First-principles data

Q: What does AM05 give for an epsilon-tantalum nitride(10-10) slab (P-62m, No. 189) (film thickness 16.5 Å)?
A: The electron work function is 3.97 eV.
Experimentally, TaN (phase not stated) has a work function of 4.3 eV (film, approximate, gate metal).